Calculated properties

When Y3AgAuIn (space group I4/mmm) is calculated with optB86b-vdW (remark: doubtful: it includes the strain energy of another functional's geometry), the energy relative to the composition-weighted average of Y3Ag2In and Y3Au2In in their P4/mmm forms is -3.136 meV/atom.